Calculations on ruthenium incorporated on the zinc sublattice in wurtzite ZnO (net spin moment: 1 μB for charge +3, 0 μB for charge +2) with HSE06 (remark: such values missed their lab check) yield a reorganization energy in charge state +3, from the optimized geometry of charge state +2 of 0.77 eV, a Huang–Rhys factor for lattice relaxation after the charge-state change +2 → +3, evaluated in charge state +3 of 22, an effective vibrational energy ħΩ of the charge +3 state along the +3/+2 configuration coordinate of 30 meV, a reorganization energy in charge state +2, from the optimized geometry of charge state +3 of 0.86 eV, a Huang–Rhys factor for lattice relaxation after the charge-state change +3 → +2, evaluated in charge state +2 of 23 and an effective vibrational energy ħΩ of the charge +2 state along the +3/+2 configuration coordinate of 32 meV. With r2SCAN, we obtain for In on Si's site next to Pt on Si's site in diamond cubic Si (Fd-3m) (net spin 0 μB at charge +1 and 1 μB at charge 0) (remark: such values missed their lab check) a reorganization energy in charge state +1, from the optimized geometry of charge state 0 of 0.11 eV, a Huang–Rhys factor for lattice relaxation after the charge-state change 0 → +1, evaluated in charge state +1 of 8.8, an effective vibrational energy ħΩ of the charge +1 state along the +1/0 configuration coordinate of 12 meV, a reorganization energy in charge state 0, from the optimized geometry of charge state +1 of 0.09 eV, a Huang–Rhys factor for lattice relaxation after the charge-state change +1 → 0, evaluated in charge state 0 of 7.4 and an effective vibrational energy ħΩ of the charge 0 state along the +1/0 configuration coordinate of 12 meV. With r2SCAN, we obtain for a complex of phosphorus incorporated on the nitrogen sublattice and hydrogen at an interstitial site in wurtzite GaN (No. 186) (total magnetization (μB): 1 for q = 0, 0 for q = -1, metastable minimum for q = 0) (remark: one charge is never the lowest (negative U); such values missed their lab check) a reorganization energy in charge state 0, from the optimized geometry of charge state -1 of 0.50 eV, a Huang–Rhys factor for lattice relaxation after the charge-state change -1 → 0, evaluated in charge state 0 of 12, an effective vibrational energy ħΩ of the charge 0 state along the 0/-1 configuration coordinate of 33 meV, a reorganization energy in charge state -1, from the optimized geometry of charge state 0 of 0.74 eV, a Huang–Rhys factor for lattice relaxation after the charge-state change 0 → -1, evaluated in charge state -1 of 15 and an effective vibrational energy ħΩ of the charge -1 state along the 0/-1 configuration coordinate of 43 meV.